DFT results

W occupying Ru sites at the coincidence-lattice interface of RuAl(110) against N-terminated TiN(111), one impurity atom per 1.64 nm², near-coincidence match of 13:21 surface cells, in-plane rotation 11.3°, misfit accommodated by straining TiN 1.7% and -1.2%
functional: RPBE
remark: not checked against measurements; an idealized interface, with no sites tried inside the TiN
segregation energy from a substitutional site in bulk RuAl (negative if bound) (most stable site): -1.27 eV

Co replacing Ru at the Σ7 (321) symmetric tilt boundary about [-111] in CsCl-type RuAl, Ru substitutional site, 1.2 Å off the boundary plane, 1 solute/1.00 nm²
functional: DFT-r2SCAN
remark: not checked against measurements
segregation energy from a substitutional site in bulk RuAl (negative if bound): -0.06 eV